Relaxed structures from a DFT study of interstitial O near the interface of orthorhombic Hf0.5Zr0.5O2(100) on amorphous SiO2

They can include metastable forms and reference structures, such as a clean host or a free molecule. Learned potentials proposed many of the starting structures, and made any amorphous part.

A periodic cell (Hf25O175Si37Zr25, charge +2), relaxed in r2SCAN:
262
Lattice="11.3069 0 0 0.0483 11.343 0 0 0 25.8547" pbc="T T T"
O 11.175 10.264 0.036
O 6.713 1.057 0.146
O 2.849 5.989 0.127
O 4.915 7.652 0.234
O 7.243 8.827 0.249
O 9.286 1.871 0.281
O 0.325 6.763 0.313
O 2.443 10.923 0.346
O 4.855 4.118 0.393
Zr 9.088 4.1 0.939
Zr 2.391 1.832 0.967
Hf 1.067 4.96 0.964
Hf 3.567 9.333 1.112
Zr 11.288 8.595 1.183
Hf 5.892 2.764 1.341
Zr 4.632 5.843 1.289
Zr 6.823 10.688 1.255
Hf 10.445 0.598 1.427
Hf 8.214 7.385 1.39
O 8.784 10.723 1.731
O 4.231 1.579 1.771
O 10.898 3.667 1.823
O 6.582 6.181 1.846
O 1.86 8.434 1.863
O 7.668 3.304 2.423
O 2.005 3.394 2.436
O 5.308 10.072 2.397
O 0.921 1.072 2.464
O 9.899 7.912 2.547
O 3.173 5.571 2.634
O 8.88 5.593 2.574
O 6.468 1.011 2.73
O 4.15 7.9 2.667
O 11.024 10.219 2.683
O 0.681 6.109 2.926
O 5.268 4.019 2.992
O 7.474 8.652 2.965
O 2.996 10.693 2.999
O 9.772 1.599 3.109
Zr 4.593 0.502 3.618
Zr 0.237 2.836 3.619
Zr 7.047 5.099 3.64
Zr 2.408 7.311 3.62
Zr 9.256 9.681 3.714
Hf 7.935 1.797 4.011
Hf 3.412 4.064 4.002
Hf 10.285 6.29 4.006
Hf 5.644 8.572 3.961
Hf 1.241 10.867 3.979
O 3.462 1.969 4.439
O 10.31 4.222 4.512
O 5.807 6.513 4.461
O 1.227 8.779 4.487
O 8.07 11.083 4.518
O 5.047 10.321 5.023
O 0.49 1.268 5.05
O 7.283 3.54 5.059
O 2.74 5.796 5.113
O 9.556 8.078 5.052
O 1.656 3.545 5.223
O 8.453 5.815 5.213
O 6.152 1.282 5.308
O 3.928 8.062 5.26
O 10.7 10.37 5.275
O 4.666 4.233 5.704
O 0.165 6.505 5.713
O 6.944 8.793 5.678
O 2.457 11.067 5.709
O 9.147 1.99 5.766
Zr 2.279 1.794 6.276
Zr 9.095 4.067 6.292
Zr 4.567 6.324 6.274
Zr 0.056 8.616 6.272
Zr 6.837 10.878 6.276
Hf 10.355 0.614 6.623
Hf 5.858 2.871 6.641
Hf 1.352 5.124 6.649
Hf 8.111 7.407 6.585
Hf 3.629 9.657 6.599
O 6.422 6.205 7.106
O 1.912 8.527 7.118
O 4.126 1.719 7.15
O 10.936 3.949 7.17
O 8.665 10.812 7.177
O 0.818 1.122 7.649
O 9.873 7.947 7.647
O 7.621 3.41 7.726
O 3.135 5.642 7.696
O 5.382 10.218 7.655
O 8.772 5.67 7.839
O 11.028 10.208 7.843
O 6.519 1.144 7.944
O 1.981 3.386 7.921
O 4.265 7.961 7.861
O 0.738 6.25 8.345
O 7.494 8.537 8.334
O 9.75 1.713 8.448
O 5.234 3.932 8.411
O 3.033 10.794 8.369
Zr 4.709 0.651 8.893
Zr 6.939 5.192 8.911
Zr 2.486 7.429 8.881
Zr 9.191 9.732 8.895
Zr 0.172 2.889 8.953
Hf 10.194 6.404 9.176
Hf 1.197 10.833 9.167
Hf 7.914 1.902 9.341
Hf 3.412 4.055 9.323
Hf 5.681 8.668 9.266
O 5.693 6.594 9.678
O 1.198 8.786 9.652
O 10.288 4.331 9.82
O 3.477 1.961 9.902
O 8.136 11.226 9.974
O 0.537 1.21 10.22
O 9.581 8.14 10.232
O 5.095 10.452 10.247
O 2.721 5.827 10.262
O 7.311 3.666 10.432
O 8.401 5.951 10.409
O 10.666 10.384 10.383
O 3.881 8.192 10.542
O 6.091 1.461 10.575
O 1.604 3.548 10.617
O 4.643 4.274 11.048
O 11.293 6.535 11.016
O 6.994 8.963 10.957
O 9.169 2.148 11.148
O 2.268 10.874 11.152
Zr 0.104 8.649 11.439
Zr 2.263 1.598 11.522
Zr 9.05 4.268 11.521
Zr 4.456 6.398 11.453
Zr 6.58 10.972 11.537
Hf 10.302 0.558 11.685
Hf 8.229 7.542 11.827
Hf 1.251 5.283 11.865
Hf 5.911 3.063 12.13
O 6.388 6.388 12.161
O 1.802 8.219 12.283
Hf 3.332 9.481 12.318
O 10.903 3.96 12.504
O 8.533 11.117 12.629
O 0.465 1.501 12.732
O 3.019 5.846 12.849
O 3.587 1.118 12.934
O 9.871 8.2 12.882
O 8.796 5.817 12.996
O 10.957 10.333 12.957
O 6.173 1.233 13.09
O 5.141 10.409 13.063
O 7.473 3.825 13.233
O 4.625 7.775 13.179
O 1.974 3.37 13.275
O 8.893 0.768 13.41
Si 0.378 2.937 13.473
O 7.297 8.318 13.522
O 4.623 3.487 13.626
Si 6.11 7.261 13.578
Si 4.853 0.531 13.782
O 0.811 5.854 13.793
Si 10.347 9.263 14.041
Si 7.833 5.169 14.167
O 2.683 9.897 14.157
Si 2.288 6.149 14.347
Si 3.234 3.564 14.417
O 6.511 6.054 14.621
O 0.32 8.707 14.817
O 11.094 2.751 14.905
O 9.2 9.606 15.123
O 2.937 4.935 15.205
O 2.559 7.481 15.191
Si 1.884 8.957 15.192
O 4.805 0.696 15.397
O 2.9 2.369 15.459
O 8.714 4.989 15.496
O 0.368 0.307 15.96
Si 11.087 1.786 16.208
Si 4.125 1.841 16.376
O 9.53 7.362 16.441
O 5.072 3.163 16.547
O 9.527 1.61 16.578
Si 9.211 8.948 16.635
Si 9.426 5.775 16.743
O 1.79 9.577 16.698
O 10.821 5.014 17.06
Si 0.548 10.519 17.145
O 0.577 2.63 17.33
O 7.508 3.082 17.334
O 7.787 9.147 17.423
O 10.453 9.702 17.375
Si 6.049 3.583 17.773
O 3.681 1.391 17.87
Si 8.716 2.173 17.856
Si 11.105 3.809 18.127
O 8.639 5.582 18.122
O 6.099 5.158 18.169
O 0.796 0.014 18.496
O 8.112 0.918 18.656
O 9.754 3.093 18.708
Si 7.081 8.919 18.9
Si 7.342 5.815 19.022
O 5.565 2.731 19.059
O 5.467 9.074 19.179
Si 4.245 1.844 19.348
O 0.701 4.322 19.333
O 7.313 7.387 19.31
O 1.29 6.908 19.671
O 7.807 9.956 19.904
Si 8.456 0.063 19.978
O 0.558 9.375 20.044
Si 0.318 10.953 19.973
O 4.677 0.526 20.15
O 10.077 11.256 20.139
O 3.285 2.67 20.383
O 7.481 5.062 20.439
Si 1.175 5.444 20.355
O 3.086 8.744 20.417
Si 1.553 8.242 20.556
Si 4.694 8.803 20.601
O 2.639 5.121 20.931
O 1.032 0.427 21.123
O 7.957 0.903 21.239
O 5.086 4.357 21.21
O 5.194 7.442 21.336
Si 3.569 3.916 21.416
O 0.17 5.527 21.631
Si 4.69 0.158 21.73
Si 6.588 4.614 21.704
O 5.077 9.933 21.707
O 1.066 7.946 22.085
O 7.223 3.262 22.293
O 3.276 0.41 22.424
Si 7.234 1.663 22.424
Si 1.699 0.631 22.558
O 5.742 1.063 22.558
O 6.494 5.769 22.845
Si 0.434 6.622 22.795
Si 5.465 7.02 22.874
O 3.357 3.682 23.019
O 1.393 2.103 23.172
O 4.076 6.685 23.634
O 10.387 6.764 23.665
O 6.154 8.216 23.748
O 1.212 10.9 23.666
O 8.093 1.379 23.777
O 1.589 6.191 23.833
Si 2.499 2.859 24.114
Si 2.804 6.92 24.621
O 3.34 1.779 24.981
Si 10.178 6.428 25.244
O 2.615 8.435 25.182
Si 5.856 8.668 25.248
Si 1.119 11.092 25.248
Si 7.913 1.891 25.268
O 1.847 3.58 25.48
O 10.675 4.782 25.52
O 7.416 3.393 25.638
O 5.182 10.095 25.637
O 0.582 1.22 25.783
O 8.634 5.885 25.807
O 9.677 7.973 25.849

A periodic cell (Hf25O175Si37Zr25), relaxed in r2SCAN:
262
Lattice="11.3069 0 0 0.0483 11.343 0 0 0 25.8547" pbc="T T T"
O 11.175 10.273 0.024
O 6.718 1.07 0.141
O 2.859 6.009 0.161
O 4.926 7.653 0.22
O 7.248 8.839 0.242
O 9.295 1.885 0.274
O 0.326 6.78 0.309
O 4.866 4.121 0.385
O 2.434 10.923 0.364
Zr 2.409 1.844 0.942
Zr 9.099 4.123 0.934
Hf 1.077 4.973 0.933
Hf 3.543 9.304 1.055
Zr 11.284 8.608 1.179
Hf 5.899 2.782 1.342
Zr 4.632 5.841 1.29
Zr 6.823 10.697 1.258
Hf 10.454 0.612 1.425
Hf 8.22 7.403 1.39
O 8.789 10.739 1.724
O 4.243 1.597 1.761
O 10.904 3.689 1.812
O 6.585 6.202 1.844
O 1.85 8.448 1.873
O 0.929 1.092 2.445
O 7.677 3.325 2.412
O 2.016 3.418 2.427
O 5.31 10.087 2.389
O 9.903 7.929 2.55
O 8.886 5.614 2.574
O 6.477 1.025 2.724
O 3.197 5.592 2.661
O 4.15 7.92 2.651
O 11.027 10.239 2.679
O 0.692 6.127 2.926
O 5.276 4.036 2.988
O 7.477 8.678 2.955
O 3.003 10.726 3.013
O 9.776 1.624 3.093
Zr 4.591 0.517 3.608
Zr 0.253 2.858 3.606
Zr 7.052 5.123 3.641
Zr 2.412 7.335 3.617
Zr 9.262 9.698 3.716
Hf 5.641 8.594 3.949
Hf 7.939 1.821 4.003
Hf 3.415 4.088 4.012
Hf 10.299 6.307 4.009
Hf 1.251 10.886 3.971
O 3.484 1.997 4.438
O 10.323 4.245 4.502
O 5.814 6.536 4.46
O 1.233 8.8 4.492
O 8.085 11.107 4.511
O 0.497 1.287 5.011
O 7.283 3.562 5.042
O 5.057 10.341 5.015
O 2.744 5.824 5.126
O 9.562 8.097 5.051
O 1.668 3.566 5.228
O 8.465 5.833 5.219
O 6.164 1.301 5.306
O 3.934 8.091 5.253
O 10.707 10.386 5.272
O 9.16 2.026 5.74
O 4.673 4.266 5.704
O 0.178 6.528 5.713
O 6.955 8.812 5.662
O 2.471 11.091 5.702
Zr 2.292 1.812 6.281
Zr 9.11 4.09 6.293
Zr 4.571 6.36 6.283
Zr 0.065 8.636 6.277
Zr 6.843 10.891 6.27
Hf 10.359 0.643 6.598
Hf 5.84 2.891 6.631
Hf 8.117 7.432 6.596
Hf 3.642 9.688 6.603
Hf 1.364 5.148 6.664
O 6.428 6.23 7.111
O 1.919 8.576 7.128
O 4.124 1.752 7.17
O 10.949 3.993 7.162
O 8.667 10.858 7.168
O 0.812 1.141 7.574
O 9.883 7.966 7.643
O 5.392 10.241 7.648
O 7.611 3.435 7.69
O 3.15 5.665 7.702
O 11.017 10.236 7.844
O 6.504 1.157 7.923
O 8.774 5.695 7.861
O 4.27 7.986 7.853
O 1.992 3.409 7.95
O 0.751 6.288 8.343
O 7.51 8.582 8.315
O 9.761 1.784 8.396
O 5.25 3.946 8.421
O 3.054 10.835 8.368
Zr 6.944 5.222 8.931
Zr 2.502 7.45 8.888
Zr 9.203 9.77 8.902
Zr 4.73 0.657 8.954
Zr 0.177 2.918 8.967
Hf 1.211 10.848 9.146
Hf 7.887 1.915 9.249
Hf 10.207 6.452 9.197
Hf 5.692 8.718 9.277
Hf 3.434 4.059 9.361
O 1.189 8.787 9.646
O 5.698 6.621 9.676
O 10.336 4.424 9.842
O 8.209 11.282 9.94
O 3.556 1.997 9.998
O 0.734 1.259 10.064
O 9.607 8.197 10.248
O 2.742 5.845 10.268
O 5.136 10.479 10.252
O 7.403 3.663 10.408
O 8.401 6.01 10.435
O 10.699 10.453 10.418
O 3.887 8.226 10.536
O 6.186 1.479 10.591
O 1.629 3.578 10.649
O 9.464 2.165 10.817
O 6.986 8.943 10.92
O 4.723 4.331 11.042
O 11.329 6.588 11.025
O 2.238 10.836 11.132
Zr 2.199 1.567 11.518
Zr 4.472 6.437 11.456
Zr 0.162 8.692 11.457
Zr 9.063 4.324 11.55
Zr 6.728 10.966 11.644
Hf 9.982 0.34 11.861
Hf 1.254 5.301 11.861
Hf 8.24 7.616 11.854
Hf 5.94 3.056 12.12
O 8.822 2.208 12.165
O 6.394 6.445 12.181
O 1.849 8.234 12.298
Hf 3.36 9.543 12.335
O 10.903 4.018 12.509
O 0.297 1.485 12.617
O 8.458 10.832 12.575
O 3.042 5.815 12.85
O 9.93 8.185 12.9
O 3.487 0.939 12.966
O 8.783 5.851 13.029
O 11.033 10.33 13.043
O 6.119 1.257 13.121
O 5.195 10.381 13.101
O 4.607 7.804 13.182
O 1.905 3.273 13.28
O 7.331 3.939 13.297
Si 0.289 2.88 13.414
O 7.301 8.361 13.534
O 4.525 3.374 13.556
Si 6.103 7.329 13.583
Si 4.826 0.501 13.785
O 0.83 5.859 13.795
Si 10.366 9.238 14.07
Si 7.774 5.247 14.189
O 2.703 9.861 14.199
Si 2.312 6.117 14.343
Si 3.172 3.49 14.389
O 6.476 6.151 14.668
O 11.044 2.681 14.87
O 0.33 8.665 14.869
O 2.921 4.87 15.185
O 2.581 7.432 15.222
Si 1.901 8.909 15.212
O 9.23 9.583 15.165
O 4.796 0.674 15.41
O 2.87 2.329 15.483
O 8.656 5.027 15.522
O 0.379 0.276 15.977
Si 11.077 1.751 16.193
Si 4.119 1.82 16.372
O 5.062 3.15 16.542
O 9.541 7.353 16.507
O 9.521 1.553 16.588
Si 9.234 8.942 16.669
O 1.811 9.539 16.724
Si 9.41 5.765 16.761
O 10.8 4.98 17.047
Si 0.575 10.49 17.16
O 0.557 2.612 17.312
O 7.508 3.06 17.313
O 10.475 9.688 17.422
O 7.805 9.151 17.455
Si 8.701 2.139 17.848
Si 6.051 3.571 17.754
O 3.693 1.378 17.878
Si 11.085 3.783 18.119
O 6.113 5.145 18.16
O 8.657 5.554 18.16
O 0.885 11.331 18.51
O 8.07 0.904 18.662
O 9.74 3.054 18.703
Si 7.083 8.907 18.916
Si 7.345 5.797 19.033
O 5.578 2.732 19.052
O 5.466 9.052 19.187
Si 4.266 1.834 19.346
O 0.659 4.31 19.338
O 7.316 7.372 19.315
O 1.26 6.89 19.681
O 7.791 9.946 19.935
Si 8.444 0.054 19.98
Si 0.317 10.946 19.975
O 4.723 0.522 20.145
O 0.549 9.367 20.076
O 10.069 11.247 20.086
O 3.299 2.651 20.379
Si 1.151 5.424 20.366
O 3.079 8.71 20.396
O 7.473 5.052 20.452
Si 1.543 8.223 20.565
Si 4.684 8.777 20.606
O 2.623 5.09 20.912
O 0.988 0.439 21.135
O 7.976 0.899 21.249
O 5.073 4.364 21.193
O 5.188 7.424 21.346
Si 3.564 3.901 21.416
Si 4.687 0.145 21.725
Si 6.569 4.606 21.712
O 0.174 5.511 21.66
O 5.048 9.915 21.705
O 1.076 7.926 22.093
O 7.191 3.243 22.287
O 3.26 0.419 22.369
Si 7.233 1.646 22.435
Si 1.688 0.653 22.558
O 5.751 1.021 22.567
Si 0.446 6.611 22.826
O 6.481 5.754 22.853
Si 5.451 7.009 22.894
O 3.374 3.667 23.015
O 1.388 2.135 23.141
O 4.07 6.675 23.649
O 10.391 6.777 23.672
O 6.16 8.211 23.741
O 1.221 10.92 23.665
O 8.1 1.382 23.78
O 1.6 6.193 23.862
Si 2.502 2.852 24.12
Si 2.809 6.942 24.663
O 3.301 1.734 24.953
O 2.639 8.473 25.154
Si 5.865 8.676 25.244
Si 7.92 1.903 25.274
Si 10.178 6.448 25.261
Si 1.128 11.102 25.253
O 1.862 3.589 25.472
O 10.672 4.798 25.507
O 7.428 3.408 25.622
O 5.194 10.105 25.617
O 0.58 1.229 25.771
O 8.628 5.904 25.806
O 9.672 7.994 25.848

A periodic cell (Hf25O175Si37Zr25, charge -1, net moment 1 μB), relaxed in r2SCAN:
262
Lattice="11.3069 0 0 0.0483 11.343 0 0 0 25.8547" pbc="T T T"
O 9.666 7.987 0.01
O 11.175 10.26 0.022
O 6.715 1.05 0.131
O 9.29 1.852 0.244
O 2.861 6.005 0.166
O 4.925 7.64 0.226
O 7.243 8.831 0.249
O 0.323 6.773 0.32
O 4.868 4.111 0.38
O 2.43 10.919 0.375
Zr 9.092 4.109 0.926
Hf 1.075 4.964 0.944
Zr 2.404 1.835 0.952
Hf 3.539 9.306 1.089
Zr 11.279 8.602 1.192
Hf 5.893 2.764 1.338
Zr 4.63 5.826 1.298
Zr 6.819 10.689 1.272
Hf 10.445 0.6 1.428
Hf 8.213 7.39 1.4
O 8.784 10.724 1.724
O 4.237 1.581 1.765
O 10.896 3.665 1.803
O 6.582 6.183 1.842
O 1.844 8.43 1.877
O 7.671 3.305 2.403
O 2.004 3.403 2.418
O 5.306 10.069 2.404
O 0.921 1.077 2.459
O 8.881 5.595 2.563
O 9.899 7.913 2.56
O 6.468 1.009 2.717
O 3.186 5.571 2.658
O 4.142 7.901 2.657
O 11.02 10.226 2.678
O 0.681 6.1 2.925
O 5.269 4.016 2.98
O 7.469 8.656 2.959
O 2.994 10.7 3.014
O 9.766 1.605 3.089
Zr 4.589 0.498 3.623
Zr 0.24 2.841 3.61
Zr 7.044 5.103 3.642
Zr 2.406 7.313 3.626
Zr 9.258 9.68 3.731
Hf 7.929 1.796 4.009
Hf 3.406 4.064 4.012
Hf 10.286 6.287 4.013
Hf 5.635 8.574 3.966
Hf 1.241 10.871 3.985
O 3.456 1.969 4.429
O 5.798 6.508 4.448
O 10.301 4.219 4.493
O 1.225 8.781 4.486
O 8.061 11.081 4.505
O 0.482 1.274 5.042
O 7.269 3.538 5.044
O 5.038 10.32 5.024
O 2.731 5.798 5.119
O 9.549 8.077 5.059
O 1.648 3.548 5.202
O 8.45 5.811 5.206
O 6.149 1.277 5.292
O 3.925 8.062 5.256
O 10.698 10.366 5.262
O 9.142 1.988 5.732
O 4.658 4.231 5.695
O 0.16 6.504 5.705
O 6.94 8.785 5.665
O 2.441 11.062 5.713
Zr 2.269 1.799 6.289
Zr 9.088 4.064 6.294
Zr 4.551 6.33 6.289
Zr 0.064 8.621 6.282
Zr 6.825 10.872 6.289
Hf 10.351 0.618 6.627
Hf 5.834 2.857 6.641
Hf 8.109 7.409 6.603
Hf 3.61 9.654 6.622
Hf 1.344 5.122 6.657
O 4.115 1.705 7.13
O 10.923 3.955 7.146
O 6.412 6.208 7.092
O 1.908 8.496 7.114
O 8.673 10.781 7.15
O 5.374 10.196 7.639
O 0.816 1.125 7.652
O 7.605 3.406 7.708
O 3.126 5.633 7.689
O 9.888 7.942 7.654
O 8.764 5.673 7.836
O 11.063 10.211 7.83
O 6.487 1.124 7.915
O 1.968 3.385 7.882
O 4.242 7.944 7.864
O 0.729 6.242 8.34
O 7.498 8.517 8.321
O 9.721 1.703 8.356
O 5.223 3.928 8.392
O 3.021 10.78 8.367
Zr 4.687 0.638 8.935
Zr 6.923 5.197 8.917
Zr 2.475 7.41 8.919
Zr 9.254 9.704 8.88
Zr 0.15 2.87 8.956
Hf 10.203 6.381 9.217
Hf 1.204 10.866 9.243
Hf 7.888 1.916 9.309
Hf 3.397 4.049 9.318
Hf 5.68 8.653 9.268
O 5.65 6.557 9.668
O 1.211 8.791 9.672
O 10.256 4.339 9.794
O 8.047 11.163 9.827
O 3.451 1.979 9.853
O 0.524 1.237 10.234
O 9.566 8.132 10.243
O 5.087 10.422 10.219
O 2.72 5.804 10.26
O 7.252 3.667 10.413
O 8.379 5.947 10.413
O 10.681 10.394 10.364
O 1.532 3.565 10.509
O 6.087 1.427 10.576
O 3.849 8.174 10.564
O 9.173 2.151 10.904
O 6.891 8.857 10.936
O 11.314 6.509 11.031
O 4.606 4.24 11.065
O 2.314 10.928 11.178
Zr 0.073 8.66 11.45
Zr 9.001 4.232 11.498
Zr 4.43 6.378 11.475
Zr 2.243 1.764 11.593
Zr 6.597 10.924 11.57
Hf 10.232 0.601 11.77
Hf 8.215 7.562 11.844
Hf 1.204 5.154 11.964
O 8.558 10.813 11.988
Hf 5.875 3.014 12.157
O 6.372 6.382 12.172
O 1.749 8.321 12.344
Hf 3.309 9.514 12.304
O 10.822 3.899 12.535
O 0.583 1.491 12.743
O 3.811 1.29 12.816
O 2.931 5.973 12.827
O 9.882 8.185 12.915
O 2.24 3.451 12.975
O 8.789 5.825 12.984
O 10.938 10.36 12.985
O 6.327 1.187 13.133
O 5.118 10.429 13.076
O 7.454 3.847 13.199
O 4.617 7.774 13.206
O 9.574 1.727 13.415
Si 10.917 2.577 13.509
O 7.282 8.328 13.523
Si 6.103 7.265 13.58
O 4.77 3.584 13.714
Si 4.936 0.576 13.758
O 0.751 5.863 13.833
Si 10.328 9.291 14.039
Si 7.824 5.174 14.14
O 2.694 9.937 14.186
Si 3.246 3.602 14.263
Si 2.235 6.176 14.35
O 6.528 6.071 14.639
O 0.292 8.775 14.871
O 0.148 2.869 14.975
O 2.936 4.946 15.129
O 9.174 9.62 15.128
O 2.508 7.5 15.216
Si 1.872 8.994 15.195
O 4.84 0.743 15.377
O 2.943 2.418 15.357
O 8.727 4.997 15.478
O 0.423 0.365 16.014
Si 11.237 1.886 16.23
Si 4.137 1.915 16.304
O 9.645 1.777 16.543
O 5.109 3.207 16.548
O 9.55 7.373 16.454
Si 9.221 8.961 16.623
Si 9.436 5.78 16.72
O 1.79 9.596 16.724
O 10.826 5.021 17.081
Si 0.55 10.544 17.156
O 0.663 2.665 17.446
O 7.546 3.106 17.357
O 7.792 9.144 17.422
O 10.443 9.736 17.384
O 3.672 1.467 17.81
Si 8.791 2.221 17.829
Si 6.078 3.594 17.775
O 8.644 5.606 18.108
Si 11.134 3.844 18.17
O 6.114 5.166 18.2
O 0.778 0.016 18.532
O 8.226 0.909 18.578
O 9.781 3.127 18.754
Si 7.084 8.93 18.891
Si 7.364 5.834 19.026
O 5.591 2.722 19.051
O 5.466 9.06 19.168
Si 4.237 1.871 19.295
O 7.336 7.407 19.331
O 0.699 4.385 19.384
O 1.337 6.942 19.721
Si 8.462 0.095 19.946
O 7.774 10.006 19.884
Si 0.307 10.963 20.005
O 4.624 0.527 20.085
O 0.556 9.387 20.094
O 10.062 11.23 20.208
O 3.306 2.704 20.358
O 7.513 5.092 20.45
Si 1.201 5.483 20.41
O 3.098 8.804 20.443
Si 1.574 8.278 20.605
Si 4.709 8.828 20.605
O 2.66 5.133 20.977
O 1.01 0.461 21.141
O 7.928 0.99 21.159
O 5.11 4.376 21.197
Si 3.598 3.919 21.427
O 5.182 7.467 21.352
Si 4.679 0.19 21.674
Si 6.604 4.651 21.708
O 0.191 5.573 21.675
O 5.129 9.978 21.673
O 1.098 7.979 22.132
O 7.244 3.305 22.307
O 3.269 0.402 22.379
Si 7.225 1.704 22.391
O 5.719 1.132 22.475
Si 1.702 0.659 22.569
O 6.499 5.804 22.842
Si 0.458 6.659 22.851
Si 5.449 7.04 22.896
O 3.413 3.653 23.023
O 1.411 2.143 23.149
O 8.06 1.369 23.744
O 4.076 6.68 23.651
O 10.397 6.804 23.689
O 6.143 8.245 23.747
O 1.223 10.927 23.671
O 1.608 6.213 23.875
Si 2.529 2.853 24.131
Si 2.821 6.951 24.679
O 3.314 1.727 24.965
O 2.648 8.48 25.166
Si 7.91 1.882 25.25
Si 10.177 6.445 25.272
Si 5.855 8.677 25.261
Si 1.127 11.096 25.261
O 1.874 3.587 25.475
O 10.672 4.794 25.505
O 7.427 3.388 25.608
O 5.184 10.101 25.643
O 0.579 1.223 25.778
O 8.625 5.894 25.802
